We ran r²SCAN+rVV10 on H2O adsorbed on bare Au(111) (coverage 0.86 per nm², intact) (remark: the real surface's reconstruction is left out) and found that its shortest O_ads–Au_surf bond distance is 2.64 angstrom and its maximum adsorption-induced O–H bond length change is 0.005 angstrom.